Simulation summary

According to LDA, Tl3AsSe2S (space group Cm, No. 8) (under uniaxial strain of -0.8% in the [001] direction) has a volume per atom of 26.0 Å³ per atom.
According to PW91, Zn4Te3S (space group Cc, No. 9) (ordered, space group P1, 42% unlike pairs) has a volume per atom of 27.6 Å³ per atom.
At the PET-OMAD-S (machine-learned potential) level, Na2HfMoO6 (space group R3, No. 146) shows a G_VRH of 62.34 GPa, a Hill-averaged Young's modulus of 160.0 GPa, a C11 of 225.1 GPa, a C12 of 75.00 GPa, a C13 of 78.73 GPa and a C33 of 195.4 GPa.
According to rVV10, Al2NCl (space group P3m1) (at 2 GPa) has a ΔV/V of -7.740 %.